Crystal & Space group & System & Theory & Remark & Result \\
\hline
Sn3Ge5Si4 & P3m1 & - & r2SCAN & - & a-axis lattice constant 4.098 Å; c-axis lattice parameter 20.38 Å \\
zircon-type BTaO$_4$ & - & - & HSE06@PBE & - & calculated energy band gap 5.61 eV \\
thallium gallium diselenide & I4/mcm, #140 & - & MACE-MPA-0 (machine-learned potential) & - & E$_f$ -0.58 eV/atom \\
HfZr & P$\bar{6}$m2, #187 & neutral missing hafnium atom, 36-atom simulation cell, Hf-rich chemical potentials & optB88-vdW & doubtful: it includes the strain energy of another functional's geometry & E$_f$ 2.25 eV \\